Computed values

[r2SCAN meta-GGA] tetragonal CuInSnS4 (space group I-4): lowest optical phonon at the zone centre (negative if imaginary) = 79.92 cm⁻¹
[DFT (PBEsol)] rhombohedral CdInSbSe (space group R3m): lowest optical phonon at the zone centre (negative if imaginary) = 31.51 cm⁻¹
[r2SCAN+D3(BJ)] trigonal Ti2TaS5Se (space group P3m1), P = 3 GPa: lowest optical phonon at the zone centre (negative if imaginary) = 36.78 cm⁻¹
[MACE-MPA-0 (machine-learned potential)] hexagonal HfCuSn (space group P63mc): lowest optical phonon at the zone centre (negative if imaginary) = 97.41 cm⁻¹